DFT results

At the HSE06 level, a native P interstitial (P$_{\mathrm{i}}$) in ordered Ga$_{0.75}$Al$_{0.25}$P (P$\bar{4}$3m, cubic) shows a ZPL for capture of a valence-band hole (initial charge state 0) of 1.25 eV and a reorganisation energy λ for hole capture by a centre of charge 0 of 1.09 eV.
According to r²SCAN+rVV10, NiVSe4 (P2/m) has an energy of exfoliation of 21.9 meV Å⁻², an exfoliation energy of 75 meV atom⁻¹, an exfoliation energy from a more stable stacking of 23.5 meV Å⁻², a monolayer DOS at E$_F$ of 0.28 per eV per atom and a work function W of the 2D sheet of 5.46 eV.
According to HSE06, interstitial Zr in HfZrO4 (Cmmm) (remark: further charges may be stable) has a (0/-1) thermodynamic transition level above the valence band edge of 4.84 eV, a (0/-1) thermodynamic transition level below the conduction band edge of 0.47 eV, a (-1/-2) thermodynamic transition level above the valence band edge of 4.89 eV, a (-1/-2) thermodynamic transition level below the conduction band edge of 0.41 eV, a (-2/-3) thermodynamic transition level above the valence band edge of 5.08 eV and a (-2/-3) thermodynamic transition level below the conduction band edge of 0.23 eV.
At the HSE06 level, a N substitutional on S (N$_{\mathrm{S}}$) in Ag$_5$KS$_3$ (P$\bar{6}$2c, hexagonal) (site 6h at 0.45 0.22 0.25) shows a (+1/0) thermodynamic transition level above the valence band edge of 0.21 eV, a (+1/0) thermodynamic transition level below the conduction band edge of 1.00 eV, a (0/-1) thermodynamic transition level above the valence band edge of 1.01 eV and a (0/-1) thermodynamic transition level below the conduction band edge of 0.20 eV.
According to HSE06, the C–vacancy complex (C$_{\mathrm{As}}$–V$_{\mathrm{B}}$) in cubic boron monoarsenide (remark: shallow levels aren't counted) has a most positive stable charge state of 0 e and a lowest stable q of -3 e.
According to CCSD(T) embedded in RPA+, V$_{\mathrm{O}}$-mediated F$_{\mathrm{O}}$ diffusion in polar orthorhombic hafnium dioxide (q=+3) (remark: The guest and the vacancy have formal charges of one sign, so they may repel, and be kept together only by the definition; this method missed its lab check) has an energy barrier to migration along [0 0 1] of 0.64 eV.
According to r2SCAN, a neutral V vacancy in VS (Cmcm) (V-rich) has an E$_{form}$ of 1.8 eV.
According to HSE06, a Cu-site vacancy (V$_{\mathrm{Cu}}$) in chalcopyrite CuBSe$_2$ (I$\bar{4}$2d, tetragonal) has a (0/-1) thermodynamic transition level above the valence band edge of 0.07 eV and a (0/-1) thermodynamic transition level below the conduction band edge of 2.33 eV.